Q: What does MACE-MPA-0 (machine-learned potential) give for GeSi₂ (space group P-3m1) (+1% biaxial strain in the (0001) plane)?
A: The volume per atom is 21.6 Å^3/atom.